First-principles data

Task: estimate the B3LYP-D4/C-PCM with no outer waters result for [Au(C2H3O2)(H2O)] (solvent: water) (linear, singlet, ligand bound by 1 carboxyl O; ligand, in any protonation state: acetate).
Answer: O-H bond length of the most positive H 0.974 Å, zero-point energy 198.3 kJ/mol and coordination number of Au 2

Task: estimate the B3LYP-D4/C-PCM with no outer waters result for aqueous [TiO(C2H2O4)(H2O)4]²⁺ (distorted octahedral, singlet, ligand bound by 1 carboxyl O, protonated at carboxyl O ×2; ligand, in any protonation state: oxalate).
Answer: O-H bond length of the most positive H 0.973 Å, zero-point energy 401.2 kJ/mol and coordination number of Ti 6

Q: What does B3LYP-D4/C-PCM with no outer waters give for the aqueous species Ir(NH3)4(H2O)2³⁺ (octahedral, singlet)?
A: The O-H bond length of the most positive H is 0.974 Å, the zero-point energy is 557.3 kJ/mol and the coordination number of Ir is 6.

Task: estimate the B3LYP-D4/C-PCM with no outer waters result for [Zn(S2O3)(H2O)5] (solvent: water) (octahedral, singlet, ligand bound by 1 S; ligand, in any protonation state: thiosulfate).
Answer: O-H bond length of the most positive H 0.971 Å, zero-point energy 361.2 kJ/mol and coordination number of Zn 6

Q: What does B3LYP-D4/C-PCM with no outer waters give for [Ni(CH3O3S)(H2O)5]⁺ in aqueous solution (octahedral, triplet, ligand bound by 1 sulfuryl O; ligand, in any protonation state: methanesulfonate)?
A: The O-H bond length of the most positive H is 0.971 Å, the zero-point energy is 463.6 kJ/mol and the coordination number of Ni is 6.

Task: estimate the B3LYP-D4/C-PCM with no outer waters result for [Ce(C6H5O7)(H2O)6] (solvent: water) (capped square antiprismatic, doublet, ligand bound by 1 alcohol OH and 2 carboxyl O, protonated at coordinated alcohol O; ligand, in any protonation state: citrate).
Answer: O-H bond length of the most positive H 0.970 Å, zero-point energy 683.4 kJ/mol and coordination number of Ce 9

Task: estimate the B3LYP-D4/C-PCM with no outer waters result for [Cr(C6H5O7)(H2O)3] (solvent: water) (octahedral, quartet, ligand bound by 1 alcohol O and 2 carboxyl O, protonated at carboxyl O; ligand, in any protonation state: citrate).
Answer: O-H bond length of the most positive H 0.973 Å, zero-point energy 509.6 kJ/mol and coordination number of Cr 6

Q: What does B3LYP-D4/C-PCM with no outer waters give for the [B(O2)(OH)3]²⁻ anion in water (tetrahedral, singlet, ligand bound by 1 O; ligand, in any protonation state: peroxide)?
A: The O-H bond length of the most positive H is 0.966 Å, the zero-point energy is 133.4 kJ/mol and the coordination number of B is 4.

Task: estimate the B3LYP-D4/C-PCM with no outer waters result for aqueous [Ru(NH2OH)2(H2O)4]²⁺ (octahedral, singlet, ligand bound by 2 amine N, protonated at O on N ×2; ligand, in any protonation state: hydroxylamine).
Answer: O-H bond length of the most positive H 0.973 Å, zero-point energy 496.3 kJ/mol and coordination number of Ru 6

Task: estimate the B3LYP-D4/C-PCM with no outer waters result for [VOCl2(OH)(H2O)2] (solvent: water) (distorted octahedral, singlet).
Answer: O-H bond length of the most positive H 0.972 Å, zero-point energy 180.6 kJ/mol and coordination number of V 6

Q: What does B3LYP-D4/C-PCM with no outer waters give for aqueous [Fe(C2H3N)(H2O)5]³⁺ (octahedral, sextet, ligand bound by 1 N; ligand, in any protonation state: acetonitrile)?
A: The O-H bond length of the most positive H is 0.974 Å, the zero-point energy is 445.9 kJ/mol and the coordination number of Fe is 6.

Task: estimate the B3LYP-D4/C-PCM with no outer waters result for [Pt(C3H4N2)(OH)(H2O)2]⁺ in aqueous solution (square planar, singlet, ligand bound by 1 ring N, protonated at ring N; ligand, in any protonation state: pyrazole).
Answer: O-H bond length of the most positive H 0.975 Å, zero-point energy 362.8 kJ/mol and coordination number of Pt 4

Q: What does B3LYP-D4/C-PCM with no outer waters give for [Zr(C3H2O4)2(H2O)4] (solvent: water) (square antiprismatic, singlet, ligand bound by 4 carboxyl O; ligand, in any protonation state: malonate)?
A: The O-H bond length of the most positive H is 0.972 Å, the zero-point energy is 546.1 kJ/mol and the coordination number of Zr is 8.

Q: What does B3LYP-D4/C-PCM with no outer waters give for [Fe(CN)2(H2O)4] (solvent: water) (octahedral, quintet, ligand bound by 2 C; ligand, in any protonation state: cyanide)?
A: The O-H bond length of the most positive H is 0.971 Å, the zero-point energy is 290.5 kJ/mol and the coordination number of Fe is 6.

Task: estimate the B3LYP-D4/C-PCM with no outer waters result for aqueous [Cd(C2H4NO2)(H2O)4]⁺ (octahedral, singlet, ligand bound by 1 amine N and 1 carboxyl O; ligand, in any protonation state: glycinate).
Answer: O-H bond length of the most positive H 0.971 Å, zero-point energy 432.2 kJ/mol and coordination number of Cd 6

Q: What does B3LYP-D4/C-PCM with no outer waters give for [MnF2(H2O)4]⁺ in aqueous solution (octahedral, quintet)?
A: The O-H bond length of the most positive H is 0.972 Å, the zero-point energy is 268.0 kJ/mol and the coordination number of Mn is 6.

Q: What does B3LYP-D4/C-PCM with no outer waters give for aqueous [Ga(C2H3O2)(H2O)5]²⁺ (octahedral, singlet, ligand bound by 1 carboxyl O; ligand, in any protonation state: acetate)?
A: The O-H bond length of the most positive H is 0.973 Å, the zero-point energy is 466.1 kJ/mol and the coordination number of Ga is 6.

Task: estimate the B3LYP-D4/C-PCM with no outer waters result for the [VO2F2(OH)]²⁻ anion in water (trigonal bipyramidal, singlet).
Answer: O-H bond length of the most positive H 0.969 Å, zero-point energy 60.2 kJ/mol and coordination number of V 5

Q: What does B3LYP-D4/C-PCM with no outer waters give for the [TiOF3(OH)]²⁻ anion in water (distorted square pyramidal, singlet)?
A: The O-H bond length of the most positive H is 0.968 Å, the zero-point energy is 54.3 kJ/mol and the coordination number of Ti is 5.

Q: What does B3LYP-D4/C-PCM with no outer waters give for the [Ni(C10H8N2)(H2O)4]²⁺ complex in water (octahedral, triplet, ligand bound by 2 ring N; ligand, in any protonation state: 2,2′-bipyridine)?
A: The O-H bond length of the most positive H is 0.971 Å, the zero-point energy is 682.1 kJ/mol and the coordination number of Ni is 6.

Task: estimate the B3LYP-D4/C-PCM with no outer waters result for the aqueous species V(H2O)6³⁺ (octahedral, triplet).
Answer: O-H bond length of the most positive H 0.973 Å, zero-point energy 390.8 kJ/mol, harmonic wavenumber of the symmetric stretch of the bonds to V 462 cm-1 and coordination number of V 6

Q: What does B3LYP-D4/C-PCM with no outer waters give for [Ba(C6H4O2)(H2O)8] (solvent: water) (distorted bicapped square antiprismatic, singlet, ligand bound by 2 phenolic O; ligand, in any protonation state: catecholate)?
A: The O-H bond length of the most positive H is 0.970 Å, the zero-point energy is 720.5 kJ/mol and the coordination number of Ba is 10.0.

Task: estimate the B3LYP-D4/C-PCM with no outer waters result for aqueous [Co(C2H4NO2)(H2O)4]⁺ (octahedral, quartet, ligand bound by 1 O on N and 1 carbonyl O, protonated at amide N; ligand, in any protonation state: acetohydroxamate).
Answer: O-H bond length of the most positive H 0.971 Å, zero-point energy 432.8 kJ/mol and coordination number of Co 6

Task: estimate the B3LYP-D4/C-PCM with no outer waters result for aqueous [Co(OH)2(H2O)4] (octahedral, quartet).
Answer: O-H bond length of the most positive H 0.970 Å, zero-point energy 314.1 kJ/mol and coordination number of Co 6

Q: What does B3LYP-D4/C-PCM with no outer waters give for the [Co(NH2OH)2(H2O)4]²⁺ complex in water (octahedral, quartet, ligand bound by 1 O on N and 1 amine N, protonated at O on N and amine N; ligand, in any protonation state: hydroxylamine)?
A: The O-H bond length of the most positive H is 0.971 Å, the zero-point energy is 488.3 kJ/mol and the coordination number of Co is 6.

Q: What does B3LYP-D4/C-PCM with no outer waters give for aqueous [WO(C4H4O6)(OH)2(H2O)] (distorted octahedral, singlet, ligand bound by 1 alcohol O and 1 carboxyl O, protonated at alcohol O and carboxyl O; ligand, in any protonation state: L-tartrate)?
A: The O-H bond length of the most positive H is 0.977 Å, the zero-point energy is 391.2 kJ/mol and the coordination number of W is 6.

Q: What does B3LYP-D4/C-PCM with no outer waters give for [Pd(NO3)(OH)(H2O)2] (solvent: water) (square planar, singlet, ligand bound by 1 O; ligand, in any protonation state: nitrate)?
A: The O-H bond length of the most positive H is 0.974 Å, the zero-point energy is 210.2 kJ/mol and the coordination number of Pd is 4.

Task: estimate the B3LYP-D4/C-PCM with no outer waters result for [Ta(C6H4O2)2(OH)(H2O)2] (solvent: water) (pentagonal bipyramidal, singlet, ligand bound by 4 phenolic O; ligand, in any protonation state: catecholate).
Answer: O-H bond length of the most positive H 0.972 Å, zero-point energy 623.1 kJ/mol and coordination number of Ta 7

Task: estimate the B3LYP-D4/C-PCM with no outer waters result for aqueous [Ru(C2F3O2)(H2O)5]²⁺ (octahedral, doublet, ligand bound by 1 carboxyl O; ligand, in any protonation state: trifluoroacetate).
Answer: O-H bond length of the most positive H 0.974 Å, zero-point energy 413.4 kJ/mol and coordination number of Ru 6

Q: What does B3LYP-D4/C-PCM with no outer waters give for [Ru(HCO3)(OH)(H2O)4]⁺ in aqueous solution (octahedral, doublet, ligand bound by 1 O, protonated at O; ligand, in any protonation state: carbonate)?
A: The O-H bond length of the most positive H is 0.973 Å, the zero-point energy is 380.8 kJ/mol and the coordination number of Ru is 6.

Q: What does B3LYP-D4/C-PCM with no outer waters give for aqueous [As(OH)2(H2O)]⁺ (trigonal pyramidal, singlet)?
A: The O-H bond length of the most positive H is 0.977 Å, the zero-point energy is 137.6 kJ/mol and the coordination number of As is 3.

Q: What does B3LYP-D4/C-PCM with no outer waters give for aqueous [NiF3(H2O)3]⁻ (octahedral, triplet)?
A: The O-H bond length of the most positive H is 0.971 Å, the zero-point energy is 203.3 kJ/mol and the coordination number of Ni is 6.